With ωB97M-V/C-PCM//B3LYP-D4, we obtain for the aqueous cleavage of the Si-Si bond of SiH3-SiH3 (a cluster model of silicon) by acid hydrolysis with H3O⁺ (3 further explicit waters, etchant at 1 mol/L, direct path with no adduct) (remark: this method missed its lab check; probably too high, as the hydronium must stay beside the bond) a ΔG(separated reactants → reactant complex) at 25 °C of 40.7 kJ mol⁻¹, an activation free energy with respect to the isolated reactants at 25 °C (Si–Si scission with Si–O formation and 2 H transfers) of 177.3 kJ mol⁻¹ and a ΔG of the product complex vs. separated reactants (25 °C) of -28.2 kJ mol⁻¹.

With LC-ωPBE-D3(BJ)/SMD//B3LYP-D4, we obtain for the reaction in water in which HO2⁻ retains its O–O bond while cleaving the Si–O bond of a Si(OH)3-OSiH3 cluster used to model SiO2 (3 further explicit waters, etchant at 1 mol/L, associative path) (remark: this method missed its lab check) a ΔG(separated reactants → reactant complex) at 25 °C of -18.1 kJ mol⁻¹, a ΔG_TS1 relative to the sum of the isolated reactants (Si–O bond making, T = 25 °C) of 24.9 kJ mol⁻¹, a free energy of the adduct intermediate relative to the isolated reactants at 25 °C of 10.0 kJ mol⁻¹, a ΔG‡(TS2) with respect to the separated reactants for Si–O bond scission at 25 °C of 53.6 kJ mol⁻¹ and a ΔG of the product complex vs. separated reactants (25 °C) of 10.7 kJ mol⁻¹.

With ωB97M-V/C-PCM//B3LYP-D4, we obtain for the aqueous Si(OSiH3)(OH)2-OSiH3 + HF reaction (Si–O cleavage, SiO2 cluster model) (3 further explicit waters, etchant at 1 mol/L, associative path) (remark: this method missed its lab check) a ΔG(separated reactants → reactant complex) at 25 °C of 25.0 kJ mol⁻¹, a ΔG_TS1 vs. isolated reactants (Si–F bond making plus 2 H transfers, T = 25 °C) of 63.7 kJ mol⁻¹, a G(first intermediate, adduct) − G(separated reactants) at 25 °C of 49.6 kJ mol⁻¹, a relative Gibbs energy of the adduct INT2 (25 °C, separated reactants as zero) of 42.0 kJ mol⁻¹, a ΔG‡ for Si-O bond cleavage via TS3 measured from the separated reactants at 25 °C of 43.9 kJ mol⁻¹ and a ΔG of the product complex vs. separated reactants (25 °C) of 12.9 kJ mol⁻¹.

Calculations on AcOOH-mediated oxidation of the silicon model compound Si(SiH3)(OH)2–SiH3 at its Si–Si bond in water (3 further explicit waters, etchant at 1 mol/L, multistep oxidation) with PBE0-D3(BJ)/SMD//B3LYP-D4 (remark: this method missed its lab check) yield a ΔG(separated reactants → reactant complex) at 25 °C of 8.3 kJ mol⁻¹, a ΔG_TS1 vs. isolated reactants (Si–O bond making plus 3 H transfers, T = 25 °C) of 70.4 kJ mol⁻¹, a free energy of the adduct intermediate relative to the isolated reactants at 25 °C of 48.6 kJ mol⁻¹, a Gibbs energy of the second transition state relative to the separated reactants (2 Si-O bonds form, Si-Si breaks and O-O breaks, 25 °C) of 64.1 kJ/mol and a ΔG of the product complex vs. separated reactants (25 °C) of -515.6 kJ mol⁻¹.

Calculations on Ge-Si bond breaking by H2O in the water-solvated GeH(GeH3)(SiH3)-SiH3 cluster model of SiGe (3 further explicit waters, in pure water, direct path with no adduct) with LC-ωPBE-D3(BJ)/SMD//B3LYP-D4 (remark: this method missed its lab check) yield a ΔG(separated reactants → reactant complex) at 25 °C of 16.9 kJ mol⁻¹, a Gibbs free energy of the first transition state (Ge-O bond formation and Ge-Si bond cleavage) relative to the separated reactants at 25 °C of 209.2 kJ mol⁻¹, a ΔG of the intermediate vs. separated reactants (bond broken, new group bound to the center, 25 °C) of 200.9 kJ mol⁻¹ and a ΔG of the product complex vs. separated reactants (25 °C) of 36.4 kJ mol⁻¹.

Calculations on the aqueous reaction Si(NH2)2(OH)-NHSiH3 + HF + H3O⁺ (Si–N cleavage, silicon nitride cluster model) (3 further explicit waters, etchant at 1 mol/L, its parts already together, associative path) with ωB97M-V/C-PCM//B3LYP-D4 (remark: this method missed its lab check) yield a ΔG(separated reactants → reactant complex) at 25 °C of -30.9 kJ mol⁻¹, a Gibbs free energy difference ΔG at 25 °C of transition state 1 (Si-F formation accompanied by H transfer) with respect to the sum of the isolated reactants of -20.6 kJ mol⁻¹, a G(first intermediate, adduct) − G(separated reactants) at 25 °C of -53.7 kJ mol⁻¹, a relative Gibbs energy of the adduct INT2 (25 °C, separated reactants as zero) of -116.0 kJ mol⁻¹, a Gibbs free energy of TS3 (Si-O bond formation) relative to the separated reactants at 25 °C of -93.4 kJ mol⁻¹ and a relative Gibbs energy of intermediate 3 (adduct, 25 °C, separated reactants = 0) of -100.6 kJ mol⁻¹.

Calculations on Ti-O bond breaking by OH⁻(aq) in TiO2 modeled as a Ti(OH)2F-OTi(OH)3 cluster (3 further explicit waters, etchant at 1 mol/L, hydrolysis) with r2SCAN-D4/SMD//B3LYP-D4 (remark: this method missed its lab check; includes the metal's uptake of water; the metal may hold too few waters; forms with a further bridge, which can be much lower, were left out) yield a ΔG(separated reactants → reactant complex) at 25 °C of -58.9 kJ mol⁻¹, a G(TS) − ΣG(isolated reactants) for Ti–O bond cleavage at 25 °C of -15.8 kJ mol⁻¹ and a ΔG of the product complex vs. separated reactants (25 °C) of -28.3 kJ mol⁻¹.

Calculations on the Ge-Ge cleavage step of SiGe etching by aqueous HF (modeled with the Ge(SiH3)2(OH)-GeH3 cluster) (3 further explicit waters, etchant at 1 mol/L, direct path with no adduct) with LC-ωPBE-D3(BJ)/SMD//B3LYP-D4 (remark: this method missed its lab check) yield a ΔG(separated reactants → reactant complex) at 25 °C of 15.9 kJ mol⁻¹, an activation free energy with respect to the isolated reactants at 25 °C (Ge–Ge scission with Ge–F formation and 4 H transfers) of 154.0 kJ mol⁻¹ and a ΔG of the product complex vs. separated reactants (25 °C) of 11.1 kJ mol⁻¹.